Simulation summary

According to r²SCAN+rVV10, the band of the O-H stretch of weakly hydrogen-bonded OH bonded to two Al (2 modes per cell) at the reacting site after the step O-H* + HfCl4 → O-HfCl3* + HCl on hydroxylated α-Al₂O₃(0001) (15.3 bridging OH/nm²) (1.4 nm² cell) (remark: such values missed their lab check in r2SCAN+rVV10; the product may have lower forms; rough for a hydrogen-bonded group) has an anharmonic frequency (Morse estimate) of 3529 cm^-1.

According to harmonic transition-state theory on rev-vdW-DF2, the reaction RhF₆* + Al* → RhF₅* + AlF* on Rh(111) precovered with 11.9 Al per nm² (1.01 nm² cell) (remark: this method missed its lab check on clean surfaces' barriers; it may split as it lands; the surface itself rearranges; the layer rearranges into a higher form than its reference, and a lower one may exist; the search may have missed a lower arrangement of the layer; the saddle is mainly another motion than the bond's breaking; may be too fast, as any rise to the separated fragments isn't counted; further bonds break past the saddle) has a log10 of the forward rate constant in s⁻¹ at 200 °C, per site at unit coverages of 9.1, a log10 of the forward rate constant in s⁻¹ at 300 °C, per site at unit coverages of 9.7 and a log10 of the forward rate constant in s⁻¹ at 400 °C, per site at unit coverages of 10.1.

According to rev-vdW-DF2 + harmonic transition-state theory, inward diffusion of F at the Mo(100) surface (the most weakly bound atom of an adsorbed layer of 10.1 F atoms/nm² (8 per cell), with the others left on the surface, from its most stable site on the surface to that up to 2.15 Å deep) (remark: not checked against measurements; a lower route may have been missed; the saddle leads to a state with another adatom moved) has a log10 of the rate coefficient in 1/s at 200 °C of -34.0, a log10 of the rate coefficient in 1/s at 300 °C of -25.9 and a log10 of the rate coefficient in 1/s at 400 °C of -20.2.

According to r²SCAN+rVV10, a Si atom (in Cl2HSi; bonded to H and 2 Cl, and to Al of the surface) of reacted SiHCl3 (split into Cl2HSi (on Al) and Cl (on Al)) on bare Al(111) (coverage 0.91 per nm²) (remark: other products may be lower) has a bond length d(Si-H) of 1.48 Å, a minimum Si–Cl bond length of 2.08 Å, a longest Si–Cl bond length of 2.19 Å, an adsorbate–surface Si–Al bond length of 2.49 Å and a height h above the top non-H atom of the adsorbate-free slab of 2.6 Å.

At the r²SCAN on r²SCAN+rVV10 geometries level, a C atom (bonded to 3 H and N; one of 2 alike) of intact adsorbed HNMe2 on bare Co(0001) slab (coverage 1.19 per nm²) shows an atoms-in-molecules (AIM) charge on C in the ground state of 0.28 e, a Q_Bader of C (final state, incl. core-hole charge) of -0.82 e and a change in adsorbate Bader electron population from the ground state to the core-hole state (overestimates electron transfer) of 0.37.

According to DFT-PBEsol, Ruddlesden-Popper Sr₄Ti₃O₁₀ with 2 Sr replaced by Ca per 2 formula units (lowest arrangement found, stress-free, space group Pc, the ideal Ruddlesden-Popper cell's axes a ≤ b) (remark: not checked against measurements; the Ruddlesden-Popper cell can't hold tilts that may lower it) has a lattice parameter a of 3.887 Å, a lattice constant b of 3.887 Å, a unit cell parameter c of 27.536 Å, a cell volume per formula unit of 208.05 Å^3, an avg. ∠M–X–M (X = anion linking MX₆ octahedra) of 169.7 ° and a largest departure of a unit-cell angle from 90° of 0.3 °.

According to DFT-PBEsol, the band of the symmetric C-H stretch of CH3 bonded to C (2 modes per cell) at the reacting site after the step O-SiMe3* + AlMe2(OiPr) → O-AlMe(OiPr)* + SiMe4 (earlier: SiMe3(NMe2) binds at O-H and loses NMe2 as HNMe2) on low-cristobalite SiO₂(101) (single-silanol coverage: 4.9 nm⁻²) (1.6 nm² cell) (remark: the product may have lower forms) has an average length of the stretching bonds of 1.103 Å.

At the RPBE level, Zn substituting for Al at the Σ3 (111)[1-10] symmetric tilt grain boundary in CsCl-type RuAl (one solute atom per 0.62 nm²) (remark: not checked against measurements) shows an E_seg at the most stable segregation site, relative to a substitutional site in bulk RuAl (negative if bound) of -0.64 eV.

At the LAK on r²SCAN geometries level, an In atom (with a share of the trapped electrons; neighbours O at 2.10, 2.20, 2.27 and 2.29 Å; nearest metal In at 2.83 Å; 3.26 Å from the defect) at interstitial H (charge -1; as a hydroxyl; nearest metals In at 2.6 Å, In at 2.7 Å, In at 2.9 Å, In at 3.2 Å and In at 3.2 Å) in am-In₂O₃ (remark: such values missed their lab check, which had only other elements; a learned potential made the glass; metals trap two of the electrons, and in HSE06 such forms are almost never as stable as charge +1; includes a lasting rearrangement of the glass) shows a C_Q(¹¹⁵In) of -238 MHz and an asymmetry parameter of the nuclear quadrupole interaction of 0.28.

At the PBEsol ΔSCF on r²SCAN+rVV10 geometries level, a surface Al atom (bonded to F and 3 N; 1.7 Å below the adsorbate-free surface's top heavy atom) beside intact adsorbed HNMe2 on AlN(0001) with 3/4 ML of F (1 ML = one per top-layer Al atom) (coverage 1.00 per nm²) (remark: its lab check passed, but had no case like this; the slab has an unscreened polarization field; the slab's own field lowers the top's lines by roughly 0.55 eV against the substrate's; its calibration, in a metal, may not carry over; a bond of the surface opens) shows an Al 2p3/2 core-level binding energy (CLBE, from the surface's pre-adsorption vacuum level, aligned to one measured peak) of 79.60 eV.

According to DFT-HSE06, phosphorus substituting for silicon neighboring chlorine substituting for carbon in 4H-SiC (4H polytype, charge -1, spin 1/2, on the hexagonal site of C and the quasi-cubic site of Si, about C1 symmetry) has a net spin magnetization summed over all C sites of 0.29 electrons, a net spin magnetization summed over all Cl sites of 0.02 electrons, a net spin magnetization summed over all P sites of 0.00 electrons and a net spin magnetization summed over all Si sites of 0.68 electrons.

At the DFT-HSE06 level, oxygen substituting for arsenic neighboring boron substituting for gallium in zinc-blende GaAs (space group F4̄3m) (charge 0, spin 1/2, about C3v symmetry, nucleus: As with 1 B at 2.06 Å and 3 Ga at 2.47 to 2.49 Å, 2.06 Å from the atom with the most spin, mean of 3 alike) (remark: this charge is never the stable one; the isotropic part lacks core polarization; in a test radical the isotropic part was over 25% off the all-electron value) shows a principal HFCC A(⁷⁵As), smallest in magnitude of -29.6 MHz, a ⁷⁵As hyperfine principal component A2 (ordered by magnitude) of -39.2 MHz and a principal HFCC A(⁷⁵As), greatest in magnitude of -44.7 MHz.

According to optB88-vdW//rev-vdW-DF2, CH₃OH(ads) → CH₃O(ads) + H(ads) on acetylacetonate-covered Ir(111) (1.9 ligands/nm²) (1.61 nm² cell, acac: acetylacetonate) (remark: the same calculation in rev-vdW-DF2 missed its lab check on clean surfaces' barriers; the barrier may be too high, as the path starts above the reactants' lowest state; any barrier to entering the layer is left out) has a TS energy vs. gas-phase reactant of -0.07 eV.

At the DFT-HSE06 level, Sr- and Nb-codoped o-HfO₂ (Pca2₁), Sr at 6.25% and Nb at 12.5% of the cation sublattice (stress-free, one quasi-random Hf26Nb4Sr2O64 cell) (remark: not checked against measurements) shows a VRH bulk modulus of 176 GPa and a Hill shear modulus, GH of 96 GPa.

At the LAK on r²SCAN geometries level, a Ga atom (bonded to 4 O; 3.62 Å from the defect) at an O vacancy (charge +2; the missing O was bonded to 3 Ga; nearest metals Ga at 2.0 Å, Ga at 2.0 Å, Ga at 2.3 Å, Ga at 2.8 Å and Ga at 3.0 Å) in amorphous In-Ga oxide (In:Ga = 1:5) (remark: such values missed their lab check; a learned potential made the glass) shows a ⁷¹Ga quadrupolar coupling constant C_Q of 17.6 MHz.

According to DFT-HSE06, chromium substituting for tin in cassiterite (SnO₂) (net spin 2 μB at charge 0 and 3 μB at charge -1) (remark: such energies were too low in their lab check) has a vertical photoluminescence energy for electron capture at charge 0 of 0.35 eV, a Franck-Condon photoionization energy for electron release from charge -1 of 2.05 eV, a classical (Franck-Condon) emission energy for radiative hole capture at charge -1 of 0.81 eV and a vertical optical ionization energy, hole to the valence band, initial charge state 0 of 2.51 eV.

At the RPBE//r²SCAN+rVV10 level, the etch step CF3I(g) → CF3 (on 1 O) + I (on 2 Zn) (CF3I breaking its C-I bond) on bare WZ ZnO (101̄0) surface (1.34 nm² cell) (remark: not checked against measurements) shows an initial-state adsorption energy Ead (negative for binding) of -0.24 eV and a reaction energy ΔEr (product relative to isolated reactants) of -1.82 eV.

According to PBE0-D3(BJ)/SMD//B3LYP-D4, the aqueous cleavage of the Zr-O bond of ZrF3-OSi(OH)3 (a cluster model of a silicate of Zr) by H3PO4 (3 further explicit waters, etchant at 1 mol/L, a path on which the metal first binds the new group) (remark: this method missed its lab check; the metal has fewer neighbors than in many solids, so may react far more easily than its film; the metal may hold too few waters; ωB97M-V's barriers on metals are below measured ones; forms with a further bridge, which can be much lower, were left out) has a Gibbs free energy of activation ΔG‡ at 25 °C for the greatest climb from the reactants or any previously reached minimum of 35.6 kJ/mol and a log10 of the Eyring rate constant per bond (s⁻¹) at 25 °C and 1 M etchant of 6.6.

According to r²SCAN+rVV10, the reaction Si-O + H2S → Si-SH + H-O of one molecule with one Si-O bond in porous organosilicate glass (SiCOH) with a CH3:Si ratio of 2:3 (Si₂₇C₁₈O₄₅H₅₄ model) (at one 1.62 Å bond picked as typical, with the attacked Si bonded to 3 O and 1 C, and the leaving O to 2 Si at an angle of 141° to the bond, with the molecule beside it, before it reacts) (remark: the glass is a bond-switching model) has a leaving-group distance d(Si–O_lg) at the attacked Si of 1.62 Å, a distance of the molecule's sulfur atom from the attacked silicon atom of 4.75 Å, an interatomic distance between the reacting molecule's S and the migrating H of 1.34 Å and a distance of the transferred hydrogen atom from the leaving oxygen atom of 2.74 Å.

At the DFT (LDA) level, Nd/Al co-doped BaTiO₃ perovskite (6 Nd replacing Ba and 6 Al replacing Ti per 8 f.u.) (one quasi-random cell, stress-free, space group Ama2, pseudocubic axes a ≤ b ≤ c) (remark: the same calculation in PBEsol on the r2SCAN+rVV10 structure missed its lab check) shows a high-frequency dielectric constant along a of 5.01, an optical dielectric constant along the b axis of 5.02 and a cc component of the high-frequency dielectric tensor ε∞ of 5.02.

At the ωB97M-V/SMD//B3LYP-D4 level, the aqueous cleavage of the Si-N bond of Si(NHSiH3)(OH)2-NHSiH3 (a cluster model of silicon nitride) by HF with HCl (3 further explicit waters, etchant at 1 mol/L, its parts already together, associative path) (remark: this method missed its lab check) shows a Gibbs free energy of the reactant complex relative to the separated reactants at 25 °C of -0.8 kJ/mol, a ΔG_TS1 vs. isolated reactants (Si–F bond making plus 3 H transfers, T = 25 °C) of 22.0 kJ/mol, a G_rel of the intermediate (adduct, 25 °C, separated reactants as reference) of -23.3 kJ/mol, a free energy of the second transition state (Si–N bond breaking) relative to the isolated reactants at 25 °C of -12.9 kJ/mol and a ΔG(separated reactants → product complex) at 25 °C of -71.7 kJ/mol.

According to DFT-PBEsol, Ru (space group Fm-3m) (in biaxial tension in (111), equal strains in the plane, free along its normal) (remark: past the first instability in r2SCAN) has a true stress averaged over the two in-plane directions at ε_biax = 15% of 45.3 GPa and a true stress averaged over the two in-plane directions at ε_biax = 16% of 43.9 GPa.

At the DFT-HSE06 level, N on O's site next to Si on La's site in hexagonal La2O3 (space group P-3m1) (charge -1, spin 1/2, on the O site with 4 La at a mean 2.39 Å, about C1 symmetry, nucleus: N with 1 Si at 1.70 Å and 3 La at 2.50 to 2.58 Å, part of the defect, 4.24 Å from the atom with the most spin) (remark: this charge is never the stable one; the cell is far too small for this state) shows a principal component of A(¹⁴N) with the smallest absolute value of 0.32 MHz, a ¹⁴N A-tensor eigenvalue of intermediate magnitude of 0.42 MHz, a ¹⁴N hyperfine A-tensor eigenvalue with the largest absolute value of 0.52 MHz and a core-polarization contribution to the ¹⁴N isotropic hyperfine coupling constant of -0.02 MHz.

At the HSE06-D3(BJ)//r²SCAN+rVV10 level, the etch step (*Si)2(*SiH)SiH + HCl(g) → (*Si)2SiHCl + *SiH2 (HCl breaking the Si-Si dimer bond; biaxially strained by +2%) on (2×1)-reconstructed Si(100) surface with each dimer atom capped by a single H (1.23 nm² cell) (remark: not checked against measurements) shows an initial-state adsorption energy Ead (negative for binding) of -0.24 eV.

At the r²SCAN+rVV10//rev-vdW-DF2 level, Si₃H₈* → SiH₃SiHSiH₃* + H* on O-precovered, Si-terminated Mo₃Si(110) (17.0 O/nm²) (1.35 nm² cell) (remark: the same calculation in rev-vdW-DF2 missed its lab check on clean surfaces' barriers; the layer has a lower arrangement that the search missed; the saddle has no imaginary mode on a rigid slab; the surface itself rearranges; counts from the reactant's rearranged layer; the top may be too high, as its layer is in a higher form than the reactant's; the search may have missed a lower arrangement of the layer; may include a further rebuilding of the surface; it binds differently on the clean surface) shows a ΔEa,app (covered − clean), with gas-phase reference states of 2.57 eV.

At the r²SCAN-D4/SMD//B3LYP-D4 level, the reaction of NH₃ with Al(OH)₂(H₂O)–OAl(OH)₂(H₂O) (model compound for Al₂O₃) that cleaves the Al–O linkage in aqueous solution (3 further explicit waters, etchant at 1 mol/L, a path on which the metal first binds the new group) (remark: this method missed its lab check; includes the metal's uptake of water; the metal may hold too few waters; forms with a further bridge, which can be much lower, were left out) shows a ΔG(separated reactants → product complex) at 25 °C of -10.9 kJ/mol.

At the DFT-r2SCAN level, Ni₃Si (space group Pm3̄m) (L12 structure, in tension along [111], other stresses relaxed) (remark: past the first instability in r2SCAN) shows a transverse strain ε⊥ orthogonal to [11̄0] and the load under an applied tensile strain of 25% of -3.3 % and a transverse strain ε⊥ orthogonal to [11̄0] and the load under an applied tensile strain of 27.5% of -3.4 %.

At the DFT-r2SCAN level, a Ga atom (neighbours O at 1.82, 1.83 and 1.87 Å; H at 1.64 Å; nearest metal Ga at 3.11 Å; 1.64 Å from the defect) at an O vacancy holding two H (charge 0; as two H on metals; the missing O was bonded to 3 In and 1 Ga; nearest metals Ga at 1.9 Å, In at 2.3 Å, In at 2.4 Å, In at 2.8 Å and Zn at 3.3 Å) in amorphous InGaZnO4 of low density (5.53 g/cm³) (remark: not checked against measurements; a learned potential made the glass; includes a lasting rearrangement of the glass; with the core hole its sign may differ) shows an initial-state Ga 1s core-level binding energy shift relative to the Ga average in the defect-free film of 0.07 eV and an initial-state Ga 1s core-level binding energy shift relative to the same atom in the defect-free structure of 0.32 eV.

According to r²SCAN molecular dynamics, the recoil ejection of HfCl from the surface of bare amorphous HfO₂ plus 0.8 HCl/nm² (kick along the outward normal to the group HfCl as a whole, which has 5 Hf-O bonds to the surface and whose Hf lies 2.21 Å below the highest atom, 1.19 nm² cell at 0 K, one trajectory after a recoil of 25.37 eV, the departing fragment being the kicked atoms with any ligands that hung on them, less any that have broken away) (remark: may be off, as the trajectory didn't conserve energy well; a learned potential made the glass) has a surface-ward force on the departing fragment at 98.8 fs of -1.25 eV/Å, a surface-ward force on the departing fragment at 118.3 fs of 4.25 eV/Å, a surface-ward force on the departing fragment at 140.8 fs of 0.44 eV/Å, a surface-ward force on the departing fragment at 163.3 fs of 2.15 eV/Å, a surface-ward force on the departing fragment at 188.8 fs of 0.78 eV/Å and a surface-ward force on the departing fragment at 214.3 fs of 1.55 eV/Å.

At the LAK on r²SCAN geometries level, F-43m BP containing 6.7×10²⁰ cm⁻³ of Ge_B defects (1.56% of B sites) (periodic array of neutral dopants, at the undoped r2SCAN lattice, no spin-orbit coupling) (remark: not checked against measurements) shows a number of free electrons donated by each dopant atom of 1.

At the PBEsol ΔSCF on r²SCAN+rVV10 geometries level, a C atom (bonded to H, C and S, and to Ta of the surface; one of 2 alike) of intact adsorbed thiophene on clean c-TaN(100) with a distorted structure (coverage 0.65 per nm²) (remark: its lab check passed, but had no case like this; the thin slab distorts; the surface is metastable, as it has a lower form; the slab is probably too thin, so it may be 0.4 eV off) shows a BE(C 1s) relative to the Fermi edge with single-line experimental calibration of 284.70 eV.

At the harmonic transition-state theory on RPBE//rev-vdW-DF2 level, the reaction RhF6* → RhF5* + F* on Si-terminated MnP-type RhSi(011) (axes b < a < c) precovered with 10.1 F per nm² (1.58 nm² cell) (remark: the surface itself rearranges; it may split as it lands; the layer has a lower arrangement that the search missed; the saddle has no imaginary mode on a rigid slab; a structure isn't fully relaxed; the layer rearranges into a higher form than its reference, and a lower one may exist; may include a further rebuilding of the surface; may be too fast, as any rise to the separated fragments isn't counted) shows a log10 of the forward rate coefficient in s⁻¹ at 200 °C of 10.1, a log10 of the forward rate coefficient in s⁻¹ at 300 °C of 10.7 and a log10 of the forward rate coefficient in s⁻¹ at 400 °C of 11.1.